- Al$_{3}$InCu$_{2}$ [Fmm2]: DFT (r2SCAN) mean separation ⟨d⟩ between indium and its 15 closest neighbors 3.007 Å